With hybrid DFT (HSE06), we obtain for Irᵢ in m-HfO₂ (total spin moment of 1 μB in the 0 charge state and 0 μB in the -1 charge state, with a metastable structure in the 0 charge state) (remark: one charge is never the lowest (negative U); such energies were too low in their lab check) an E_em^vert (e⁻ capture, initial q = 0) of 1.20 eV and a vertical photoionisation energy for electron release from charge state -1 of 3.35 eV.